* K2SiH6 (Fm-3m): PET-MAD-S 1.6 (machine-learned potential) Hill-averaged shear modulus GH 11.25 GPa, Young's modulus E in the Hill approximation 28.58 GPa, C11 33.05 GPa, C12 14.52 GPa, C44 12.81 GPa, Poisson's ratio from the Hill-averaged bulk and shear moduli 0.270